formula; space group; system; theory; remark; result
rutile TiO2 with 2 Ti replaced by Nd and 1 oxygen vacancy in a supercell of 12 formula units; -; lowest-energy configuration found, relaxed to zero stress, space group P1, ideal rutile axes with a ≤ b, single domain at 0 K and constant strain; GGA-PBEsol; "the same calculation in r2SCAN+rVV10 missed its lab check; the rutile cell is partly reconstructed; the rutile cell can't hold a distortion that may lower it; the cell is polar, so this may be a frozen ferroelectric's response; undoped rutile TiO2 comes out much too soft"; "static relative permittivity εr (lowest principal value) 35.7; middle principal value of the diagonalised static permittivity tensor 52.8; largest principal zero-frequency dielectric constant 57.5"
α-Al2O3; -; nearest-neighbor C(Al)–O(i) pair, charge +2, spin 1/2, about C1 symmetry, nucleus: Al with 6 O at 1.82 to 2.00 Å, 1.92 Å from the atom with the most spin; PBEsol on HSE06 geometries; -; atomic spin population (Voronoi partitioning) -0.004 electrons
alpha-quartz SiO2; #154; C(i), total spin moment of 1 μB in the -1 charge state and 0 μB in the -2 charge state; HSE; -; "(2-/-) thermodynamic transition level above the valence band edge 6.88 eV; (2-/-) thermodynamic transition level below the conduction band edge 0.94 eV"
isolated neutral K–Re atom pair; -; pair energy minus the sum of the isolated-atom energies, lowest state found; scalar-relativistic Hartree-Fock; "not checked against measurements; lacks spin-orbit coupling, which matters here"; two-body interaction energy at 2.8 Å separation 1.124 eV
Si(110) slab with one H adsorbed on each Si atom of the top layer; -; "reaction BuSH → SBu* + H* (by S-H scission, opening one of the surface's Si-Si bonds; BuSH = butanethiol), at a gas pressure of 10 Pa, in a 1.25 nm² simulation cell"; transition-state theory on rev-vdW-DF2//r2SCAN+rVV10; "this method missed its lab check on sticking probabilities; the product can fall back, so it assumes a further step that takes 1 s"; "log₁₀ of the net reaction rate per surface site (s⁻¹) at 150 °C, side reactions ignored -15.7; log₁₀ of the net reaction rate per surface site (s⁻¹) at 250 °C, side reactions ignored -12.8; log₁₀ of the net reaction rate per surface site (s⁻¹) at 350 °C, side reactions ignored -11.7; log₁₀ of the net reaction rate per surface site (s⁻¹) at 450 °C, side reactions ignored -11.8"
CH3 on the Si/Ti-terminated (0001) surface of Ti5Si3; -; -; r2SCAN+rVV10//rev-vdW-DF2; "the same calculation in rev-vdW-DF2 missed its lab check on binding energies; run without spin, with rev-vdW-DF2's change with spin added; the program warned about an electronic state"; "Gibbs free energy change on adsorption (harmonic) at 200 °C and 10 Pa -1.86 eV; Gibbs free energy change on adsorption (harmonic) at 300 °C and 10 Pa -1.61 eV; Gibbs free energy change on adsorption (harmonic) at 400 °C and 10 Pa -1.35 eV"
glassy InGaZnO4; -; "O atom (neighbours Ga at 1.85 Å (which has 4 O), Ga at 1.89 Å (4 O), In at 2.15 Å (6 O); 2.51 Å from the defect) at an O vacancy (charge +2; the missing O was bonded to 2 Ga and 1 Zn; nearest metals Zn at 1.6 Å, Ga at 2.3 Å, Ga at 2.3 Å, Ga at 2.6 Å and Ga at 3.2 Å), 1 eV broadening, energies calibrated against the measured ZnO peak"; r2SCAN with half a core hole; "such values missed their lab check; a learned potential made the glass"; "oxygen K-edge photoabsorption onset (defined by σ reaching 0.25 Mb) 532.40 eV; O K-edge absorption centroid position in the 528–548 eV window 538.86 eV; energy position of peak 1 of 2 in the O K-edge X-ray absorption near-edge structure 534.9 eV; position of the 2nd of 2 oxygen K-edge absorption peaks 539.9 eV"
unmodified tungsten (110); -; ordered monolayer of the alcohol C12H26O (R-OH → RO* + ½ H2, R = dodecyl); rev-vdW-DF2; "not checked against measurements; a small difference, which magnifies errors"; "reaction energy ΔEr per molecule inserted into the monolayer (from 3.54 to 4.04 molecules/nm², negative if downhill) -2.2 eV; reaction energy ΔEr per molecule inserted into the monolayer (from 4.04 to 4.72 molecules/nm², negative if downhill) -2.2 eV"
rearranged form of bare C54-TiSi2(001), after adsorbing 11.5 Cl per nm²; -; cell area 1.57 nm²; r2SCAN+rVV10; a rebuilt layer, which a real surface needn't reach; total number of ruptured back bonds in the cell 34
the fourth transition state in the aqueous cleavage of the Si-N bond of Si(NH2)3-NHSi(OH)3 (a cluster model of silicon nitride) by HF; -; "3 further explicit waters, etchant at 1 mol/L, associative path; at this point: Si-N breaks"; ωB97M-V/SMD//B3LYP-D4; -; "Wiberg bond index (WBI) for the Si-N bond to the departing group 0.19; IAO charge on the central Si atom 1.81 e; q_IAO(leaving N) -1.01 e"
amorphous In-Ga-Zn oxide (In:Ga:Zn = 2:1:3); -; "O atom (bonded to 2 In and 1 Ga; 2.95 Å from the defect) at an O vacancy holding one H (charge +1; as H on metal; the missing O was bonded to 1 In, 1 Ga and 2 Zn; nearest metals Ga at 1.8 Å, Zn at 2.0 Å, Zn at 2.4 Å, In at 2.6 Å and Zn at 3.5 Å)"; r²SCAN; "such values missed their lab check; a learned potential made the glass; the sign means little, as η is near 1"; "C_Q (e²qQ/h) of ¹⁷O -4.23 MHz; electric-field-gradient (EFG) asymmetry η 0.99"
a-GaZnO (Ga:Zn = 1:1); -; "Ga atom (bonded to 4 O; 2.59 Å from the defect) at interstitial H (charge -1; as H on metal; nearest metals Zn at 1.6 Å, Ga at 2.6 Å, Zn at 2.6 Å, Zn at 3.0 Å and Ga at 3.1 Å)"; HSE06 on r2SCAN geometries; "such values missed their lab check; a learned potential made the glass; usually not the lowest form at this charge; the sign means little, as η is near 1"; ⁷¹Ga C_Q -10.9 MHz
thermal ALD of Mo3Si on Si-terminated Mo3Si(110) from MoI4, then Si2Cl6, then H2; -; doses: 10 Pa for 2 s then 100 Pa for 10 s then 100 Pa for 10 s, with 5 s purges; a mean-field microkinetic model on RPBE//rev-vdW-DF2 (worse than guessing on published processes); "this model missed its lab check; growth from the precursor alone may be false; unlimited, CVD-like growth from an endless supply of gas, off the film's composition"; "net Mo deposition per ALD cycle at 200 °C 27 atoms/nm²; net Si deposition per ALD cycle at 200 °C 0.00 atoms/nm²; net Mo deposition per ALD cycle at 300 °C 1500 atoms/nm²; net Si deposition per ALD cycle at 300 °C 0.00 atoms/nm²; net Mo deposition per ALD cycle at 400 °C 18000 atoms/nm²; net Si deposition per ALD cycle at 400 °C 0.00 atoms/nm²"
As in place of one Ru atom in the top plane of the Ru(10-10) surface; -; -; RPBE on rescaled rev-vdW-DF2 geometries; the same calculation in rev-vdW-DF2 missed its lab check on pure metals; "ΔE_sub (As from AsH3(g) − 3/2 H2(g), Ru to Ru(s)) -2.05 eV; segregation energy ΔE_seg referenced to a like site 4.6 Å beneath the surface (negative values favour this site) -2.57 eV"
polar o-phase (Pca21) ZrO2 (111) film with 2 layers of metal ions and vacuum on both sides; -; polar c axis, 46 Å² surface cell with 4 H2O adsorbed per face and 1 H⁺ moved from the P+ face to the P− face; one-shot HSE06 on r2SCAN+rVV10 orbitals and geometries; "this method missed its lab check; some molecules are loosely bound and turn easily; sensitive to the arrangement of H; the k-mesh can miss a band edge"; "ionisation energy I from bulk Ev at the surface with positive bound charge 6.94 eV; ionisation energy I from bulk Ev at the surface with negative bound charge 6.29 eV"
hafnium-doped wurtzite AlN (6.25% of the cation sites) with 2.08% compensating cation vacancies; -; zero external stress, random alloy modelled by one Al44Hf3N48 SQS, no domain walls; HSE; the same calculation in r2SCAN+rVV10 missed its lab check; "d33 7.2 pm/V; d31 -2.7 pm/V; d15 -2.9 pm/V; d33,f (clamped film, along c) 5.34 pm/V"